Q: What does DFT (LDA) give for a 2D sheet of InGe$_{6}$Te$_{8}$ (space group R-3, rhombohedral) (1L) (remark: doubtful: it includes the strain energy of another functional's geometry)?
A: The E$_{form}$ is 0.10 eV atom⁻¹.

Q: What does DFT-PBEsol give for CdHgZn$_{3}$Te$_{5}$ (space group Cm, monoclinic)?
A: The E$_{form}$ is -0.34 eV atom⁻¹.

Task: estimate the r2SCAN+rVV10 result for In$_{4}$Sb$_{4}$Se$_{3}$S (space group Cm, monoclinic) (remark: doubtful: it includes the strain energy of another functional's geometry).
Answer: E$_{form}$ -0.42 eV atom⁻¹

Q: What does DFT-PBEsol give for CePtZn (space group Pnma)?
A: The E$_{form}$ is -0.79 eV atom⁻¹.

Task: estimate the mBEEF result for TiSiNbGe3 (space group C2) (remark: doubtful: it includes the strain energy of another functional's geometry).
Answer: E$_{form}$ -0.40 eV atom⁻¹

Q: What does PET-OMat-S (machine-learned potential) give for CaPtP (space group P213)?
A: The E$_{form}$ is -1.12 eV atom⁻¹.

Q: What does rev-vdW-DF2 give for ScRh$_{4}$ (space group I4/m, tetragonal) (remark: doubtful: it includes the strain energy of another functional's geometry)?
A: The E$_{form}$ is -0.45 eV atom⁻¹.

Q: What does vdW-DF give for Ru$_{2}$CuO$_{6}$ (space group P4$_{2}$/mnm, tetragonal) (remark: doubtful: it includes the strain energy of another functional's geometry)?
A: The E$_{form}$ is -1.03 eV atom⁻¹.

Q: What does PET-OMat-S (machine-learned potential) give for Pd$_{2}$Pt$_{3}$Te (space group C2/m, monoclinic)?
A: The E$_{form}$ is -0.10 eV atom⁻¹.

Q: What does DFT-r2SCAN give for RbKS (space group Pnma, orthorhombic)?
A: The E$_{form}$ is -1.26 eV atom⁻¹.

Q: What does vdW-DF give for Au$_{5}$Zn$_{4}$Ge (space group P4/mmm, tetragonal) (remark: doubtful: it includes the strain energy of another functional's geometry)?
A: The E$_{form}$ is -0.05 eV atom⁻¹.

Q: What does DFT-PBEsol give for CoNi$_{4}$Cu$_{5}$ (space group C2/m, monoclinic)?
A: The E$_{form}$ is 0.06 eV atom⁻¹.

Q: What does DFT-PBEsol give for SrMg$_{2}$Sb$_{2}$O$_{8}$ (space group P-3, trigonal)?
A: The E$_{form}$ is -2.02 eV atom⁻¹.

Q: What does r2SCAN-L give for BaCuSi (space group P4/nmm) (remark: doubtful: it includes the strain energy of another functional's geometry)?
A: The E$_{form}$ is -0.30 eV atom⁻¹.

Q: What does DFT-PBEsol give for K$_{4}$AuCuAsP (space group Cm, monoclinic)?
A: The E$_{form}$ is -0.41 eV atom⁻¹.

Q: What does SevenNet-0 (machine-learned potential) give for Ag$_{4}$SiGeTe$_{6}$ (space group Cm, monoclinic)?
A: The E$_{form}$ is -0.11 eV atom⁻¹.

Task: estimate the DFT-PBEsol result for Ir4SbAs3Te4 (space group P1) (remark: doubtful: two programs disagree under PBEsol).
Answer: E$_{form}$ -0.43 eV atom⁻¹

Q: What does DFT-r2SCAN give for Cs$_{2}$AgBiI$_{5}$Br (space group I4mm, tetragonal)?
A: The E$_{form}$ is -1.19 eV atom⁻¹.

Task: estimate the SevenNet-l3i5 (machine-learned potential) result for La$_{4}$PSe$_{3}$ (space group I4/mmm, tetragonal).
Answer: E$_{form}$ -1.94 eV atom⁻¹

Q: What does DFT-PBEsol give for Sc$_{2}$Se$_{3}$ (space group Fddd, orthorhombic)?
A: The E$_{form}$ is -1.73 eV atom⁻¹.

Q: What does PET-OMat-S (machine-learned potential) give for Cd$_{5}$ZnS$_{4}$TeSe (space group Pm, monoclinic)?
A: The E$_{form}$ is -0.61 eV atom⁻¹.

Task: estimate the r2SCAN+SOC result for Ta$_{2}$MoN$_{3}$ (space group Pmc2$_{1}$, orthorhombic) (remark: doubtful: it includes the strain energy of another functional's geometry).
Answer: E$_{form}$ -0.94 eV atom⁻¹

Q: What does LAK give for LaBi3In4O12 (space group Pm) (remark: doubtful: it includes the strain energy of another functional's geometry)?
A: The E$_{form}$ is -1.97 eV atom⁻¹.

Q: What does PET-OMAD-S (machine-learned potential) give for Hf$_{5}$Ti$_{2}$C$_{3}$N$_{4}$ (space group R3m, rhombohedral)?
A: The E$_{form}$ is -1.53 eV atom⁻¹.

Q: What does DFT-HSE06 give for ScNi$_{2}$P$_{2}$ (space group I4/mmm, tetragonal) (remark: doubtful: it includes the strain energy of another functional's geometry)?
A: The E$_{form}$ is -1.06 eV atom⁻¹.

Q: What does DFT-PBEsol give for Pb$_{5}$Sn$_{2}$S$_{7}$ (space group P-1, triclinic)?
A: The E$_{form}$ is -0.53 eV atom⁻¹.

Q: What does PET-MAD-S 1.6 (machine-learned potential) give for Al2In2SbTe3 (space group Imm2)?
A: The E$_{form}$ is -0.27 eV atom⁻¹.

Task: estimate the r2SCAN+SOC result for Ta2SnSe4 (space group Imm2) (remark: doubtful: it includes the strain energy of another functional's geometry).
Answer: E$_{form}$ -0.75 eV atom⁻¹

Task: estimate the GAM result for CdHgZn$_{2}$Se$_{4}$ (space group Pm, monoclinic).
Answer: E$_{form}$ -0.39 eV atom⁻¹

Q: What does DFT (LDA) give for Rb$_{3}$Cd$_{2}$Cl$_{7}$ (space group I4/mmm, tetragonal)?
A: The E$_{form}$ is -1.81 eV atom⁻¹.

Task: estimate the SevenNet-l3i5 (machine-learned potential) result for PdTl$_{2}$F$_{6}$ (space group P-3m1, trigonal).
Answer: E$_{form}$ -1.66 eV atom⁻¹

Task: estimate the AM05 result for Cr$_{3}$Ni$_{3}$C$_{2}$N$_{2}$ (space group Cm, monoclinic) (remark: doubtful: it includes the strain energy of another functional's geometry).
Answer: E$_{form}$ -0.02 eV atom⁻¹